otherwise hydrogen-saturated 2×1 silicon (001) surface, band of the Si-H stretch of SiH bonded to Cl and two Si (one mode per cell) at the reacting site before the step Cl* + H* → HCl(g) (with both atoms from the first of two neighbouring top atoms that aren't dimerised (SiH-Cl and GeH-H); each site atom also has an outer H), lateral cell size 2.4 nm² | PBEsol (remark: not checked against measurements; rough, from few k-points) | in-plane IR intensity per cell (x + y): 280 km/mol
amorphous SiO$_{2}$ surface with 4.1 OH groups per nm², band of the bend of SiH bonded to two Cl and O (the lower in wavenumber of 2 such; one mode per cell) at the reacting site after the step O-H* + SiHCl3 → O-SiHCl2* + HCl, lateral cell size 1.5 nm² | r2SCAN+rVV10 (remark: not checked against measurements; one small patch, and a learned potential made the glass; the product may have lower forms) | absolute IR intensity A per cell (E-field perpendicular to the surface): 24 km/mol
β-Si$_{3}$N$_{4}$(0001) surface terminated with 6.0 NH$_{2}$ and 6.0 NH per nm², band of the umbrella of CH3 bonded to N (3 modes per cell) at the reacting site after the step N-H* + Hf(NEtMe)4 → N-Hf(NEtMe)3* + HNEtMe, lateral cell size 1.5 nm² | PBEsol (remark: not checked against measurements; the product may have lower forms; rough, from few k-points) | in-plane IR intensity per cell (x + y): 11 km/mol